First-principles data

Formula, Space group, System, Method, Remark, Defect formation enthalpy ΔH_f [eV]
La2Rh4AlGe3, No. 115, "neutral Rh-on-Ge antisite (5-fold site), 30-atom cell, from the pure elements", DFT (r2SCAN), -, 1.78
In4GaAl3Sb8, No. 42, "neutral Al-on-In antisite, 32-atom cell, from the pure elements", TM, doubtful: it includes the strain energy of another functional's geometry, 0.04
TiMo, No. 59, "neutral Ti vacancy (next to 8 Mo and 6 Ti), 32-atom cell, Ti-rich", DFT (PBEsol), -, 3.97
Fe2AlGe, No. 123, "neutral Al-on-Ge antisite, 32-atom cell, from the pure elements", DFT (PBEsol), -, -0.49
FrRb2Au3, P4/mmm, "neutral Au vacancy (next to 6 Au, 4 Fr and 4 Rb), 24-atom cell, from the pure elements", DFT (PBEsol), -, -0.17
NiAgIn4, P4/mmm, "neutral In vacancy, 24-atom cell, from the pure elements", r2SCAN+rVV10, doubtful, 1.48
In4GaAsSb4, No. 160, "neutral As-on-In antisite (site 1 of 4), 30-atom cell, from the pure elements", PET-MAD-S 1.6 (machine-learned potential), -, 1.42
CaPt3B, No. 6, "neutral interstitial B, 30-atom cell, from the pure elements", PET-MAD-S 1.6 (machine-learned potential), -, 0.83
HfZr3Sb2As2, No. 156, "neutral interstitial Sb, 32-atom cell, from the pure elements", MACE-MPA-0 (machine-learned potential), -, 3.45
Hf2Zr2O, No. 123, "neutral Hf vacancy (12-fold site), 40-atom cell, from the pure elements", DFT (PBEsol), -, 2.79
NaBaHgBi, No. 216, "neutral Hg vacancy, 32-atom cell, from the pure elements", DFT (PBEsol), -, 0.43
Sc6Ga2O, No. 225, "neutral N interstitial, 36-atom cell, from the pure elements", DFT (LDA), doubtful: it includes the strain energy of another functional's geometry, -5.84
In5Al3As6Sb2, No. 1, "neutral interstitial Sb, 32-atom cell, from the pure elements", hybrid DFT (HSE06), doubtful: it includes the strain energy of another functional's geometry, 3.66
TbC3O6H3, No. 160, "neutral H vacancy, 26-atom cell, from the pure elements", hybrid DFT (HSE06), doubtful: it includes the strain energy of another functional's geometry, 2.05
Ga3PAsSb, No. 115, "neutral interstitial P, 24-atom cell, from the pure elements", PET-OMAD-S (machine-learned potential), -, 2.05
CsPbIrH6, No. 156, "neutral Cs vacancy, 72-atom cell, from the pure elements", DFT (r2SCAN), -, 3.11
IrCo3Si2, No. 26, "neutral Si-on-Ir antisite, 24-atom cell, from the pure elements", hybrid DFT (HSE06), doubtful: it includes the strain energy of another functional's geometry, 1.84
V3Ni5, No. 55, "neutral vanadium-on-Ni antisite (site 3 of 3), 32-atom cell, Ni-rich", hybrid DFT (HSE06), doubtful: it includes the strain energy of another functional's geometry, 0.72
K2ZnTe2, No. 15, "neutral Te-on-Zn antisite, 30-atom cell, from the pure elements", DFT (PBEsol), -, 2.02
Ca5Si2Bi, No. 69, "neutral interstitial Ca, 32-atom cell, from the pure elements", PET-OMat-S (machine-learned potential), -, 2.51
Zr2TiSn2Se10, P3m1, "neutral Sn vacancy (site 2 of 2), 45-atom cell, from the pure elements", HSE06+D3(BJ), doubtful: it includes the strain energy of another functional's geometry, 3.08
Co2Ni2Si3Ge5, No. 8, "neutral Ge vacancy (next to 2 Co, 2 Ge, 2 Ni and 5 Si), 36-atom cell, from the pure elements", r2SCAN+rVV10, doubtful: it includes the strain energy of another functional's geometry, 1.35
Hf2TiSe4Te2, -, "neutral Hf vacancy (next to 3 Se and 3 Te) in a sheet, 27-atom cell, from the pure elements", DFT (LDA), doubtful: it includes the strain energy of another functional's geometry, 5.07
MnSnSb2O8, No. 65, "neutral O vacancy (next to 1 Mn, 1 Sb and 1 Sn), 24-atom cell, from the pure elements", DFT (PBEsol), not the ground state, 3.09